Q: What does MS-PBEl give for ZrGa2Ge [I4/mmm, #139]?
A: The electronic density of states near the Fermi level (within about 0.2 eV) is 0.516 states/eV per atom and the ⟨vF⟩ is 5.196 10⁵ m/s.

Task: estimate the rev-vdW-DF2 result for ZrCuGe2 [P4/nmm, #129].
Answer: electronic density of states near the Fermi level (within about 0.2 eV) 0.436 states/eV per atom

Q: What does HSE give for SnGe6Pb [R3m, #160]?
A: The electronic density of states near the Fermi level (within about 0.2 eV) is 0.130 states/eV per atom.

Q: What does LDA give for Cu2In [Cmcm, #63] (external pressure of 8 GPa)?
A: The electronic density of states near the Fermi level (within about 0.2 eV) is 0.261 states/eV per atom.

Task: estimate the rVV10 result for TiMoSSe3 [P3m1].
Answer: electronic density of states near the Fermi level (within about 0.2 eV) 0.382 states/eV per atom

Task: estimate the r2SCAN+SOC result for HfIn2Sn [I-4m2, #119].
Answer: electronic density of states near the Fermi level (within about 0.2 eV) 0.346 states/eV per atom and ⟨vF⟩ 5.692 10⁵ m/s

Q: What does r²SCAN give for Nd2CuO4-type La2PdO4?
A: The electronic density of states near the Fermi level (within about 0.2 eV) is 0.457 states/eV per atom.

Q: What does HSE give for CoIrGe2 [Pmn21] (-1% uniaxial strain along [010]) (remark: doubtful: it relaxed to a cell whose proportions differ from the given one's by over 8%)?
A: The electronic density of states near the Fermi level (within about 0.2 eV) is 0.243 states/eV per atom, the total energy per atom referenced to zero strain is 1.106 meV atom⁻¹ and the longitudinal stress in uniaxial tension (+) or compression (−) is -2.342 GPa.

Q: What does GGA-PBEsol give for tetrataenite (NiFe)?
A: The electronic density of states near the Fermi level (within about 0.2 eV) is 0.631 states/eV per atom, the spin polarization around the Fermi energy is -31.60 % and the maximum spin magnetic moment on a single atom is 2.598 μ_B.
In experiments on Fe0.5Ni0.5 (alloy, Fm-3m), the ordered moment is 2.6 μB (for Fe, neutron diffraction and magnetometry).

Task: estimate the r2SCAN+rVV10 result for Na2PdO2 [R-3m, #166].
Answer: electronic density of states near the Fermi level (within about 0.2 eV) 0.512 states/eV per atom

Task: estimate the LDA result for LaZrCo2Sn2 [P-3m1] (on the lattice of LaZrCo2Ge2).
Answer: electronic density of states near the Fermi level (within about 0.2 eV) 0.565 states/eV per atom

Q: What does TASK give for Ta5Ru3 [P4/mmm, #123] (remark: doubtful: the average over energy may be far from the value at the Fermi level itself, and can even change the other way)?
A: The electronic density of states near the Fermi level (within about 0.2 eV) is 1.006 states/eV per atom.

Task: estimate the r2SCAN+rVV10 result for Ru2PdSi2 [P4/mbm, #127].
Answer: electronic density of states near the Fermi level (within about 0.2 eV) 0.538 states/eV per atom

Q: What does r²SCAN give for ZrFe4Au [F-43m] (-0.5% biaxial strain in the (001) plane)?
A: The electronic density of states near the Fermi level (within about 0.2 eV) is 0.442 states/eV per atom, the spin polarization around the Fermi energy is -20.26 %, the maximum spin magnetic moment on a single atom is 2.644 μ_B, the total energy per atom referenced to zero strain is 0.527 meV atom⁻¹ and the mean biaxial stress (tension positive) is -1.276 GPa.

Task: estimate the LDA result for RuRh3 [Pmmm, #47].
Answer: electronic density of states near the Fermi level (within about 0.2 eV) 1.129 states/eV per atom and ⟨vF⟩ 4.564 10⁵ m/s

Q: What does GGA-PBEsol give for RhPtZnSn [Pmmm]?
A: The electronic density of states near the Fermi level (within about 0.2 eV) is 0.286 states/eV per atom, the modulus of rigidity (Hill average) is 61.45 GPa, the Hill Young's modulus EH is 166.2 GPa, the direction-averaged Drude plasma frequency is 6.447 eV, the (ρλ)_avg over directions is 11.56 10⁻¹⁶ Ω m² and the νH is 0.352.